wurtzite HgTe by GGA-PBE (remark: doubtful: it includes the strain energy of another functional's geometry) => ΔE_f -0.14 eV/atom [lab value: HgTe (F-43m): formation enthalpy = -7.6 kcal/mol, or -0.165 eV/atom (298 K)]
Ti₂Nb₅ [C2/m, No. 12] by PET-OMAD-S (machine-learned potential) => ΔE_f 0.02 eV/atom